Computed values

formula & theory & remark & result \\
\hline
the reaction AlF2* → AlF* + F* on Ru(0001) & harmonic transition-state theory on r2SCAN+rVV10//rev-vdW-DF2 & the same calculation in rev-vdW-DF2 missed its lab check on barriers & log10 of the forward rate constant in s⁻¹ at 200 °C 2.3; log10 of the forward rate constant in s⁻¹ at 300 °C 4.2; log10 of the forward rate constant in s⁻¹ at 400 °C 5.5; log10 k_b (s⁻¹ per site, unit coverages) at 300 °C 10.6 \\
elementary step CH₃C* + O* → CH₂C* + OH* on Mo(110) & harmonic transition-state theory on rev-vdW-DF2 & this method missed its lab check on barriers & log10 of the forward rate constant in s⁻¹ at 200 °C, per site at unit coverages -3.3; log10 of the forward rate constant in s⁻¹ at 300 °C, per site at unit coverages -0.6; log10 of the forward rate constant in s⁻¹ at 400 °C, per site at unit coverages 1.3; log10 k_b (s⁻¹ per site, unit coverages) at 300 °C 8.3 \\